Formula	Space group	Theory	Remark	Result
triclinic Sb3AsN4O4	P1, triclinic	PBEsol	-	reciprocal of the direction-averaged inverse hole effective mass 2.303 mₑ; shear modulus (VRH average) 11.78 GPa; Young's modulus E in the Hill approximation 30.26 GPa; highest zone-center phonon frequency of the computed cell 886.9 cm-1; alloy formation enthalpy from the Cc parent compounds SbNO and AsNO -1.205 meV/atom; Poisson's ratio (Hill) 0.285
trigonal ordered Mg0.25Cd0.75Se0.25Te0.75	P3m1, trigonal	PBEsol	-	reciprocal of the direction-averaged inverse hole effective mass 0.223 mₑ; shear modulus (VRH average) 12.98 GPa; Young's modulus E in the Hill approximation 35.27 GPa; second-order elastic constant C11 60.16 GPa; second-order elastic constant C12 34.67 GPa
rhombohedral LaGaO3	-	HSE06	-	reciprocal of the direction-averaged inverse hole effective mass 1.240 mₑ
monoclinic OsRuP4	P2/m, monoclinic	BLYP	-	reciprocal of the direction-averaged inverse hole effective mass 0.380 mₑ
AgGaS2	Pna21	AK13	-	reciprocal of the direction-averaged inverse hole effective mass 0.888 mₑ
MgBe3Cd2Se6	P1	mTASK	-	reciprocal of the direction-averaged inverse hole effective mass 0.532 mₑ
monoclinic ordered Mg0.75Zn0.25SiN2	C2, monoclinic	r2SCAN	-	reciprocal of the direction-averaged inverse hole effective mass 1.837 mₑ; alloy formation enthalpy from the I-42d parent compounds ZnSiN2 and MgSiN2 -1.701 meV/atom
trigonal RaPbTeO6	P312, trigonal	PBEsol	doubtful	reciprocal of the direction-averaged inverse hole effective mass 2.656 mₑ
monoclinic CsKLi2TiSe4	P2, monoclinic	r2SCAN	-	reciprocal of the direction-averaged inverse hole effective mass 1.008 mₑ; median photon energy of the optical transitions 5.726 eV; alloy formation enthalpy from the C222 parent compounds K2Li2TiSe4 and Cs2Li2TiSe4 3.552 meV/atom
monoclinic BaSeAs2O8	C2/m, monoclinic	PBEsol	doubtful	reciprocal of the direction-averaged inverse hole effective mass 1.925 mₑ
Ba2SiO2S2	P21/m	r2SCAN+D4	doubtful	reciprocal of the direction-averaged inverse hole effective mass 1.327 mₑ
rhombohedral Al2B3P4As	R3m, rhombohedral	LDA	-	reciprocal of the direction-averaged inverse hole effective mass 0.393 mₑ